Simulation summary

nonpolar o-phase (Pbcn) HfO2 (010) film with 6 layers of metal ions and vacuum on both sides, Miller indices referred to a 4.9 × 5.7 × 5.2 Å cell, 1 H2O adsorbed per 25 Å² surface cell on each side
functional: one-shot HSE06 on r2SCAN+rVV10 orbitals and geometries
remark: not checked against measurements; it may have no barrier to the lower form; sensitive to the arrangement of H; only metastable
ionization energy shift with respect to the bare film (referenced to the bulk band edge, average of both faces): -0.57 eV

slab model of the orthorhombic Pca21 Hf0.5Zr0.5O2 (010) surface (free-standing, 8 cation layers), polar axis along c, alternating Hf and Zr planes, 2 H2O adsorbed per 27 Å² surface cell on each side
functional: HSE06 on r2SCAN+rVV10 geometries
remark: not checked against measurements; sensitive to the arrangement of H
ionization energy shift with respect to the bare film (referenced to the bulk band edge, average of both faces): -0.44 eV